First-principles data

Compound  Symmetry  Functional  Remark  Ratio of bulk to shear moduli (K/G)  Longitudinal sound velocity [km/s]  Shear wave velocity [km/s]  Mean acoustic wave velocity [km/s]  Debye temperature [K]  κL,min [W/(m·K)]
scandium titanium arsenide (Sc5TiAs6)  C2/m  r2SCAN  metallic, and in good metals electrons carry most of the heat  1.51  6.03  3.58  3.96  435  1.0